Compound & Space group & Theory & Result \\
\hline
tungsten aluminium boride & Cmcm & GGA-PBEsol & theoretical band gap 0.0 eV \\
ordered AlSb$_{0.5}$P$_{0.5}$ & P$\bar{4}$m2 & GGA-PBE & bulk modulus 63 GPa \\